crystal	symmetry	system	method	remark	result
UTlH₂Cl₈	P1̄	-	r2SCAN+rVV10	-	electron effective mass 19.00 electron masses
C₁₄H₉O₁₀S₂Yb	P1̄	-	r2SCAN+rVV10	-	hole mass (along b) 2.9 m_e
W₂PrLiO₈	P1̄	-	hybrid DFT (HSE06)	4f levels left out	calculated band gap 5.02 eV
ReCs₂O₂F₄	C2/m	-	hybrid DFT (HSE06)	-	calculated least direct gap 3.83 eV
C₆H₉KO₈	P2₁	-	r2SCAN+rVV10	-	nearest neighbours (H–O) 0.98 Å; nearest neighbours (H–C) 1.09 Å; nearest neighbours (C–O) 1.23 Å; nearest neighbours (K–O) 2.72 Å
PdIrGe₂	P2₁/m	-	DFT (r2SCAN)	-	states at the Fermi level 0.21 per eV per atom
Y6BiAs2P3	C2/m	-	DFT (r2SCAN)	-	formation energy -1.69 eV per atom
TiS₂O₈	R3	-	DFT (r2SCAN)	-	electron mass (in the ab plane) 16 m_e; electron mass (along c) 13 m_e
ordered Cs₀.₅K₁.₅ZnSn	Pm	-	DFT (r2SCAN)	-	calculated band gap 0.52 eV
IrLiRb₂H₆	P3̄m1	-	DFT (r2SCAN)	-	distance to the next valence band 0.00 eV
Bi₂LaLi	P4/nmm	-	r2SCAN+rVV10	-	nearest neighbours (Li–Bi) 2.86 Å; nearest neighbours (Bi–Bi) 3.18 Å; nearest neighbours (La–Bi) 3.37 Å
VCrSe₄	P2/m	-	r2SCAN+rVV10	-	site moments (Cr) 2.68 μB; site moments (V) 1.10 μB
PrRh3B	Pm-3m	-	DFT (r2SCAN)	-	colour CIELAB (L*) 78; colour CIELAB (a*) 0.00; colour CIELAB (b*) -3; colour CIELAB (C*) 3
OsMg₂LiH₇	P6₃/mmc	recoil-free γ-ray resonance absorption by osmium-189	DFT (r2SCAN)	-	isomer shift against a source of ¹⁸⁹Ir (Os) 0.07 mm/s
PdCuCl₆	C2/m	-	r2SCAN+rVV10	-	electron mass (at 2° from [101]) 2.2 m_e; electron mass (along b) 7.8 m_e; electron mass (at 2° from [10−1]) 29 m_e
MoMnMg₂O₆	P1	-	r2SCAN + spin-orbit coupling	-	magnetic anisotropy constant 0.31 MJ/m³; magnetic anisotropy energy 0.10 meV per magnetic atom; magnetic anisotropy field 1.4 T; magnetic hardness parameter 1.12; bound on the energy product 61 kJ/m³; spin magnetisation 0.55 T